gas-phase reaction BMe2(OiPr) → BMe2(OH) + propene by PBE0-D3(BJ) (remark: not checked against measurements) -> ΔH‡_298K for a single step 248.3 kJ/mol, entropy of activation at 298 K and 1 bar (one step) 16 J/(mol K)
non-crystalline In–Ga–Zn oxide with [In]:[Ga]:[Zn] = 1:1:2, Ga atom (bonded to 4 O; 3.74 Å from the defect) at interstitial H (charge +1; as a hydroxyl; nearest metals Zn at 2.4 Å, Zn at 2.6 Å, Zn at 2.9 Å, In at 2.9 Å and In at 3.4 Å) by LAK on r2SCAN geometries (remark: such values missed their lab check; a learned potential made the glass) -> nuclear quadrupole coupling constant C_Q of ⁷¹Ga -12.1 MHz
silver at the Σ5 [001](210) symmetrical tilt grain boundary in fcc iridium, solute in place of Ir, solute density per area 6.05 nm⁻² by LAK + Landauer transport (remark: the same calculation in r2SCAN missed its lab check on pure metals' clean boundaries; may not be converged) -> ΔγGB (specific resistance change from the clean GB) 0.442 fΩ m², areal resistance 0.927 fΩ m², average reflection probability R 65.2 %, areal Landauer conductance 0.7034 ×10¹⁵ S/m²
β-Si3N4, substitutional chromium on the silicon site, charge -2, spin 2, about Cs symmetry, nucleus: Si with 4 N at 1.66 to 1.75 Å, 3.01 Å from the atom with the most spin, mean of 2 alike by hybrid DFT (HSE06) (remark: the isotropic part lacks core polarization) -> Fermi-contact hyperfine coupling a for silicon-29 -7.05 MHz, anisotropic part b of the silicon-29 hyperfine interaction (where A∥ = a + 2b) -0.60 MHz
decomposition of adsorbed MoO(OH) to adsorbed MoO2 and adsorbed H on the silicon-terminated (10-11) face of hexagonal MoSi2 by harmonic transition-state theory on r2SCAN+rVV10//rev-vdW-DF2 (remark: the same calculation in rev-vdW-DF2 missed its lab check on barriers) -> log10 k_fwd (s⁻¹) at 200 °C 7.3, log10 k_fwd (s⁻¹) at 300 °C 8.3, log10 k_fwd (s⁻¹) at 400 °C 9.0, 300 °C reverse rate constant per site at unit coverages, log10(k/s⁻¹) 4.0
gas-phase protolytic ligand exchange between TiCl4 and (CH3)3CNH2 forming Ti((CH3)3CNH)Cl3 and HCl by transition-state theory with Eckart tunneling on ωB97M-V//ωB97X-D3(BJ) (remark: this method missed its lab check on rates) -> base-10 logarithm of the high-pressure-limit probability of reaction per collision at 100 °C -13.0, base-10 logarithm of the high-pressure-limit probability of reaction per collision at 200 °C -11.4, base-10 logarithm of the high-pressure-limit probability of reaction per collision at 300 °C -10.4, base-10 logarithm of the high-pressure-limit probability of reaction per collision at 400 °C -9.6
lone W adatom at a step of Ag(100) whose edge runs along a close-packed row by transition-state theory on RPBE with r2SCAN+rVV10's prefactor (remark: the same calculation in r2SCAN+rVV10 missed its lab check on barriers; the adatom is metastable, as it's lower once it enters or rearranges the surface; the prefactor is assumed, and may be tenfold off) -> rate constant k(25 °C) per path for terrace hops 8.2e+06 s⁻¹, rate constant k(100 °C) per path for terrace hops 1e+08 s⁻¹, rate constant k(250 °C) per path for terrace hops 1.8e+09 s⁻¹, rate constant k(400 °C) per path for terrace hops 8.7e+09 s⁻¹
electron-impact ion-pair formation from gas-phase AlH2Cl giving AlHCl⁺ and H⁻ by CCSD(T)//ωB97X-D3(BJ) (remark: not checked against measurements) -> thermochemical threshold at 0 K 10.27 eV
GeSi3 (P-4m2), interstitial Al, an ordered alloy, in the growth that favours it most, with chemical potentials relative to the elements of 0 eV for Al by r2SCAN with HSE06 band edges (remark: a lower state may be missing; the defect may not keep this charge in a larger cell; an unsure finite-size correction; not checked against measurements) -> formation energy (charge +3, Fermi level at VBM) 3.16 eV
vacancy-compensated Ca-doped Pca2₁ Hf0.5Zr0.5O2, Ca on 3.12% of cation sites and vacancies on 1.56% of O sites, biaxially strained (-3%) (111) film, single Zr16Hf15CaO63 SQS, coherent polarization reversal by exchange of the polar and nonpolar spacer layers by HSE06 on r2SCAN+rVV10 geometries (remark: not checked against measurements) -> ferroelectric switching energy barrier 26.2 meV per formula unit
non-crystalline In–Ga–Zn oxide with [In]:[Ga]:[Zn] = 3:1:1, 11 O atoms (those within 4 Å of the defect) at an O vacancy (charge +2; the missing O was bonded to 2 In, 1 Ga and 1 Zn; nearest metals Zn at 2.1 Å, In at 2.4 Å, Ga at 2.5 Å, In at 2.7 Å and Zn at 3.3 Å) by DFT (r2SCAN) (remark: not checked against measurements; a learned potential made the glass; includes a lasting rearrangement of the glass; without the cell's charged background, about 0.2 eV higher per unit of positive charge) -> mean O 1s binding energy shift in the initial-state approximation, relative to the same atoms without the defect 0.19 eV
monoclinic-phase (001) HfO2 on top of a-SiO2, O atom (bonded to 1 H at 0.96 Å and 1 Si at 1.64 Å with an angle of 112°; bonded to the added H; 2.0 Å into the amorphous SiO2 from the interface) at interstitial H (charge +1; 2.2 Å into the amorphous SiO2 from the interface) in a stack by HSE06 ΔSCF (remark: atoms' shifts narrowly missed their lab check; one small model of the interface; includes a wider rearrangement of the stack; includes this model's interface dipole) -> O 1s core-level shift (CLS) referenced to the mean binding energy within the m-HfO2 in the absence of the defect 2.13 eV